Li12As2BiP (No. 44)
functional: DFT-HSE06
remark: doubtful: it includes the strain energy of another functional's geometry
Li6AsBi–Li6AsP mixing energy (P-6m2 endmembers as reference): 5.193 meV per atom